Crystal & Case & Method & Remark & ΔBE(Al 2p3/2) vs. the substrate peak [eV] \\
\hline
bare amorphous Al2O3 & surface Al atom (bonded to 3 O, and to O of the adsorbate; 0.1 Å below the adsorbate-free surface's top heavy atom) beside intact adsorbed acetylacetone (enol), coverage 0.90 per nm² & PBEsol ΔSCF on r²SCAN+rVV10 geometries & one small patch, and a learned potential made the glass; at best metastable, as a reacted form is lower & -0.37 \\